Calculations on TiNi4 in I4/m with r²SCAN-L yield a density of states N(E) averaged over approximately E_F ± 0.2 eV of 1.300 states/eV per atom.

With HSE06+D3(BJ), we obtain for TiTaSnSe6 in P3m1 (on the lattice of HfTaSnSe6) a density of states N(E) averaged over approximately E_F ± 0.2 eV of 0.268 states/eV per atom.

Calculations on MoTa₂Zn in P4/mmm with PBEsol yield a density of states N(E) averaged over approximately E_F ± 0.2 eV of 0.395 states/eV per atom, a G_VRH of 91.83 GPa, a Hill-averaged Young's modulus of 239.5 GPa, an elastic tensor component C11 of 332.7 GPa, an elastic tensor component C12 of 153.3 GPa and an elastic tensor component C13 of 149.4 GPa.

Calculations on HfTe₄Ti in P2/m (at 3 GPa) with r²SCAN+rVV10 yield a density of states N(E) averaged over approximately E_F ± 0.2 eV of 0.325 states/eV per atom.